Crystal	Symmetry	Method	non-dissociative H2 adsorption energy for structures optimised and evaluated with a machine-learning interatomic potential [eV]
Sc3TiTa4C8 (01-12)	R-3m	PET-MAD	-0.11
Ba5W4O15 (01-11)	P-3m1	PET-MAD	-0.19
γ-ZrNiH3 (021)	-	PET-MAD	-0.22
PrCo2Ge2 (001)	I4/mmm	PET-MAD	-0.08